Calculated properties

Formula  Space group  Theory  Result
Tl₃FrCl₄  Cmmm  r2SCAN+rVV10  mean electron effective mass 0.49 electron masses
MnRhSi  Pnma  DFT (r2SCAN)  nearest neighbours (Rh–Si) 2.35 Å; nearest neighbours (Mn–Si) 2.65 Å
YZr2Zn3  P4/mmm  DFT (r2SCAN)  wavelength (dip in reflectance) 410 nm; reflectance (dip in reflectance) 46 %
MgZn₂Br₆·6H₂O  Immm  r2SCAN+rVV10  bulk over shear modulus 5.91; longitudinal sound speed 2.74 km/s; transverse sound speed 1.02 km/s; mean sound speed 1.16 km/s; Debye temperature 139 K; minimum lattice thermal conductivity 0.43 W/(m K)
FeKGe₂O₆  C2/c  r2SCAN+U  mean electron effective mass 44.00 electron masses
RhScMgO₄  Imma  DFT (r2SCAN)  bulk modulus 167 GPa
NbNaK₂Se₄  I4̄2m  r2SCAN+rVV10  nearest neighbours (Nb–Se) 2.42 Å; nearest neighbours (Na–Se) 2.94 Å; nearest neighbours (K–Se) 3.29 Å
C5H11NO5  Cc  r2SCAN+rVV10  electron mass (at 12° from the normal to the bc plane) 5.1 m_e; electron mass (at 12° from c) 8.5 m_e; electron mass (along b) 12 m_e
C16H14N2O6S2  P21/c  r2SCAN+rVV10  volume 10 Å³ per atom
YMgO₄B  Pnma  DFT (r2SCAN)  electrons per atom (filled shells, Y 4d) 1.2; band centre from the valence band top (filled shells, Y 4d) -2.42 eV; electrons per atom (filled shells, B 2p) 1.0; band centre from the valence band top (filled shells, B 2p) -4.30 eV; electrons per atom (filled shells, O 2p) 5.1; band centre from the valence band top (filled shells, O 2p) -2.29 eV
HfRbCs₂OF₅  I4mm  r2SCAN shifted to the HSE06 gap  refractive index at 589 nm (across c) 1.54; refractive index at 589 nm (along c) 1.60
Zn₅PtRh₄  P4/mmm  DFT (r2SCAN)  unscreened plasma energy of free electrons 6.22 eV; least unscreened plasma energy over polarisations 5.34 eV; lowest plasmon 19.30 eV; plasmonic quality −ε1/ε2 at 633 nm 0.11; sunlight absorbed by an opaque piece 36 %; daylight through a 10 nm film 28 %
C18H16FN  P-1  r2SCAN+rVV10  electron density of states mass 6.4 m_e; effective density of conduction states at 300 K 4.1e+20 per cm³; distance to the next conduction band 0.01 eV; hole mass 15 m_e; hole density of states mass 12 m_e; effective density of valence states at 300 K 1e+21 per cm³
TiSc₂Te₄  C2/m  r2SCAN+rVV10  electrons per atom (filled shells, Te 5p) 4.6; band centre from the valence band top (filled shells, Te 5p) -3.18 eV
FrIF₂  R3̄m  DFT (r2SCAN)  electron mass (in the ab plane) 1.0 m_e; electron mass (along c) 0.66 m_e
VSBr  P2₁/m  r2SCAN+rVV10  volume 22 Å³ per atom